RPBE//rev-vdW-DF2 predicts that the reaction 3 [AlH(CH3)2]2(g) + 1/2 [ScCl3]2(g) → Al3Sc(s) + 3 Al(CH3)2Cl(g) + 6 CH4(g) (remark: this method missed its lab check, putting depositions too far uphill) has a ΔE$_{elec}$ of reaction of -2.64 eV, a ΔG$_{rxn}$ (200 °C, each gas at 1 bar) of -5.39 eV, a ΔG$_{rxn}$ (300 °C, each gas at 1 bar) of -6.01 eV and a ΔG$_{rxn}$ (400 °C, each gas at 1 bar) of -6.61 eV.
ωB97M-V//ωB97X-D3(BJ) predicts that the Cl⁻ + MoCl$_{4}$(NCO) dissociation channel of isolated MoCl$_{5}$(NCO)⁻ (remark: not checked against measurements; far from the other functionals) has a D(0 K) of 2.53 eV.
r2SCAN-D4/SMD//B3LYP-D4 gives Ge-Ge bond cleavage by F⁻ in the germanium cluster model Ge(GeH$_{3}$)F$_{2}$-GeH$_{3}$ in water (3 added explicit waters, c(etchant) = 1 mol/L, along the associative path) (remark: this method missed its lab check) a ΔG(TS4) vs. separated reactants (H transfer, 25 °C) of 95.3 kJ mol⁻¹ and a Gibbs free energy change from the separated reactants to the product complex at 25 °C of -11.0 kJ mol⁻¹.
PBEsol predicts that H on O's site in a stack of monoclinic HfO$_{2}$(010) between Mo(110) electrodes (1.8 angstrom from the electrode's outer atomic plane at interface no. 1, bonding partners 2 Hf and 2 Mo, 9.4×10¹³ per square centimetre) (remark: one site in one model; the defect moves or rebonds away from this site; only its sign was checked against measurements) has an electron injection barrier shift (positive = EWF increase) of 0.01 eV.
r2SCAN-D4//ωB97X-D3(BJ) gives the gas-phase reaction CoCp(CO) + cyclo[NHSiH2NHSiH2] → CoH(cyclo[NSiH2NHSiH2])Cp(CO) (second reactant: a molecular model of a silazane ring of two Si; surface modeled: silicon nitride) (remark: not checked against measurements; a structure keeps a stray imaginary mode) a 298 K activation enthalpy for the triplet channel measured from the separated-reactant asymptote of 90.9 kJ mol⁻¹.
r2SCAN predicts that an O atom (bonded to 1 In, 1 Ga and 2 Zn; 3.43 Å from the defect) at an O vacancy holding two H (charge +2; as one H on metal and a hydroxyl; the missing O was bonded to 3 In and 1 Ga; nearest metals In at 2.1 Å, In at 2.2 Å, Ga at 2.3 Å, In at 2.4 Å and Ga at 3.4 Å) in amorphous InGaZnO4 (remark: such values missed their lab check; a learned potential made the glass) has a ¹⁷O quadrupolar coupling constant C_Q of -2.59 MHz and an EFG asymmetry parameter η of 0.88.
PBEsol gives Lu-doped wurtzite GaN with Lu on 8.33% of cation sites ((0001) film, -1% biaxial strain, one Ga$_{44}$Lu$_{4}$N$_{48}$ SQS, single-domain) (remark: not checked against measurements) an elastic stiffness C$_{11}$ of 325 GPa, an elastic stiffness C$_{12}$ of 141 GPa, an elastic stiffness C$_{13}$ of 108 GPa, an elastic stiffness C$_{33}$ of 344 GPa and an elastic stiffness C$_{44}$ of 80 GPa.
r2SCAN+rVV10 gives the reaction MoOCl4 → MoCl4* + O* on Mo (110), bare (cell footprint 1.12 nm²) (remark: a structure isn't fully relaxed; an unconfirmed saddle) a net Bader charge of the reacting O atom at the TS of -1.11 e.
r2SCAN gives a pair made of a H interstitial defect and C on a lattice site in Si (minimum-energy configuration at every charge state) (remark: one charge would lose its carrier to a band) an acceptor ionization energy (1−/0) of 0.81 eV, a ∂(ε(0/-1) − E$_{VBM}$)/∂P of -13 meV/GPa and a pressure coefficient of the (0/-1) transition level relative to the conduction band, as depth below the CBM of -4 meV/GPa.
r2SCAN+rVV10 gives Pca21-phase ZrO$_{2}$ doped with 6.25% Gd and 3.12% Si (cation-site basis) and containing 1.56% compensating O vacancies (O-site basis) (zero stress, single Zr$_{29}$Gd$_{2}$SiO$_{63}$ SQS, lowest-energy unconstrained switching path found, 32 f.u. reversed) (remark: 4f levels left out) a cell volume per cation at the saddle point of 34.24 Å³ and a calculated band-gap energy (at the transition state) of 4.0 eV.
HSE06 on r2SCAN geometries gives a Ga atom (bonded to 5 O; to 4 O without the defect; 2.56 Å from the defect) at interstitial H (charge -1; as a hydroxyl; nearest metals Ga at 2.6 Å, Ga at 2.6 Å, Ga at 2.8 Å, Ga at 2.8 Å and Ga at 2.9 Å) in Ga$_{2}$O$_{3}$ in the amorphous state (remark: such values missed their lab check; a learned potential made the glass; metals trap two of the electrons, and in HSE06 such forms are almost never as stable as charge +1) a nuclear quadrupole coupling constant C_Q of ⁷¹Ga of 15.7 MHz.
LAK gives the potassium phosphide K$_{4}$P$_{3}$ (Cmcm, no. 63) (crystal structure from r²SCAN, cell edges a, b, c in order of increasing length) (remark: without dispersion, so weakly bound layers or chains may lie too far apart) a G/A (ballistic) across (111) of 0.161 ×10¹⁵ S/m².
scalar-relativistic CCSD(T) predicts that the As–I pair (neutral atoms, isolated) (lowest-lying state found, measured from the free-atom dissociation limit) (remark: not checked against measurements) has a two-body interaction energy at 0.8 Å separation of 523.3 eV, a two-body interaction energy at 0.9 Å separation of 321.9 eV, a two-body interaction energy at 1 Å separation of 204.2 eV, a two-body interaction energy at 1.1 Å separation of 133.8 eV, a two-body interaction energy at 1.2 Å separation of 89.57 eV and a two-body interaction energy at 1.3 Å separation of 60.41 eV.
rev-vdW-DF2//r2SCAN+rVV10 gives the reaction thiophene → C4H3S* + H* (by C-H scission, with the H going to the surface's N) on clean TiN(100) surface (cell footprint 1.16 nm²) (remark: not checked against measurements; its electronic state is in doubt) an energy of the adsorbed products relative to the separated reactants of 0.28 eV.
ωB97M-V//ωB97X-D3(BJ) gives the gas-phase dissociation TeO2(OH)⁺ (rearranged) → TeO2 + OH⁺ (remark: not checked against measurements) a D(0 K) of 5.35 eV.
r2SCAN-D4//ωB97X-D3(BJ) predicts that the gas-phase dissociative electron attachment e⁻ + Ru(acac)2(CO) → Ru(acac)(CO) + acac⁻ (acac: acetylacetonato) (remark: not checked against measurements) has a thermodynamic threshold energy at 0 K of 1.17 eV.